Computed values

- reaction Mo((CH3)3CN)2(N(CH3)2)2(g) + 6 H2O2(g) → Mo(s) + 12 CO(g) + 21 H2(g) + 2 N2(g): optB88-vdW//rev-vdW-DF2 (remark: this method missed its lab check, putting depositions too far uphill) ΔE_rxn (electronic) 4.18 eV, reaction free energy at 200 °C with each gas at 1 bar -18.59 eV, reaction free energy at 300 °C with each gas at 1 bar -22.31 eV, reaction free energy at 400 °C with each gas at 1 bar -26.05 eV
- reaction Ru(cymene)(tmm)(g) + 2 (CH3)3CNH2(g) → Ru(s) + 10 C2H4(g) + 2 HCN(g), cymene: p-cymene, tmm: trimethylenemethane: rev-vdW-DF2 (remark: this method missed its lab check, putting depositions too far uphill) ΔE_rxn (electronic) 10.39 eV, reaction free energy at 200 °C with each gas at 1 bar 2.35 eV, reaction free energy at 300 °C with each gas at 1 bar 0.86 eV, reaction free energy at 400 °C with each gas at 1 bar -0.61 eV
- reaction Rh(CH2CHCHCH2)Cp(g) + 25/2 H2(g) → Rh(s) + 9 CH4(g): RPBE//rev-vdW-DF2 (remark: this method missed its lab check, putting depositions too far uphill) ΔE_rxn (electronic) -11.78 eV, reaction free energy at 200 °C with each gas at 1 bar -7.75 eV, reaction free energy at 300 °C with each gas at 1 bar -7.31 eV, reaction free energy at 400 °C with each gas at 1 bar -6.83 eV